Simulation summary

Compound; Space group; Theory; Remark; Debye sound velocity [km s⁻¹]; Maximum sound velocity over all directions [km s⁻¹]; Lowest elastic wave velocity along any direction [km s⁻¹]; Polycrystalline acoustic impedance [MRayl]; Minimum lattice thermal conductivity at 300 K (Cahill model) [W m⁻¹ K⁻¹]
ZnBeTe2; I-42d; DFT (r2SCAN); -; 2.72; 4.53; 2.05; 23.0; 0.56
BaTi(PO4)2; C2/c; DFT (r2SCAN); -; 3.66; 7.54; 2.59; 21.6; 1.05
KYBeF6; P21/m; DFT (r2SCAN); -; 3.03; 5.97; 2.20; 17.7; 0.94
monoclinic tungsten(VI) oxide; P21/c; r²SCAN+U; -; 2.80; 4.53; 1.97; 27.5; 0.83
ordered Mg0.5Zn0.5Se0.5S0.5; P3m1; DFT (r2SCAN); -; 2.83; 5.34; 2.28; 18.4; 0.65
zinc-blende BP; F-43m; DFT (r2SCAN); -; 8.35; 12.06; 6.96; 34.5; 1.65
BiInO3; Pna21; DFT (r2SCAN); -; 2.61; 4.81; 1.81; 38.5; 0.80
zincblende beryllium telluride; -; r²SCAN+rVV10; -; 3.20; 5.10; 2.49; 24.5; 0.69
chalcopyrite zinc germanium phosphide; -; DFT (r2SCAN); -; 4.00; 6.55; 3.02; 25.7; 0.90
Li4CrSbO6; C2; r²SCAN+U; -; 4.32; 7.84; 2.93; 30.4; 1.47
ordered Mg0.5Zn0.5O; Pna21; DFT (r2SCAN); -; 3.68; 6.94; 3.23; 29.1; 1.17
CsCuO2; Cmcm; DFT (r2SCAN); -; 1.67; 6.04; 1.21; 15.0; 0.47
AlSiCN; P3m1; DFT (r2SCAN); -; 7.69; 12.06; 6.25; 37.3; 1.69
gadolinium titanium tantalate; P312; DFT (r2SCAN); -; 3.58; 6.94; 2.74; 42.9; 1.10
ordered Mg0.2Cd0.8Se; I-4; r²SCAN+rVV10; -; 1.89; 4.00; 1.26; 19.5; 0.42
iron diboride; Pnma; DFT (r2SCAN); -; 7.15; 11.30; 6.08; 63.6; 1.94
CuMgVO4; Cmcm; DFT (r2SCAN); -; 3.90; 7.12; 3.22; 29.8; 1.26
Zn2TiON2; Cmc21; DFT (r2SCAN); -; 3.65; 7.15; 3.10; 35.1; 1.16
ZnBe2Te3; Cc; r²SCAN+rVV10; -; 2.85; 4.72; 2.16; 23.7; 0.60
Li2VF4; Imma; r²SCAN+U; -; 3.23; 5.81; 2.58; 17.6; 1.13
Lu4Hf3O12; P-1; DFT (r2SCAN); -; 3.22; 5.83; 2.34; 54.2; 1.02
TiSi2O6; C2/c; DFT (r2SCAN); -; 5.25; 8.69; 4.30; 25.8; 1.42
beta-erbium disilicate; -; DFT (r2SCAN); -; 3.67; 7.60; 2.56; 38.4; 1.13
ordered ZnGe0.5Si0.5P2; I-4; r²SCAN+rVV10; -; 4.26; 7.04; 3.17; 25.4; 0.96
RbAlF4; Pmmn; DFT (r2SCAN); -; 3.29; 5.86; 2.51; 19.2; 0.96
MgB4; Pnma; DFT (r2SCAN); -; 7.39; 14.28; 4.26; 28.6; 1.79
La2SnTe; C2/c; DFT (r2SCAN); metallic, and in good metals electrons carry most of the heat; 2.32; 4.47; 1.69; 23.2; 0.40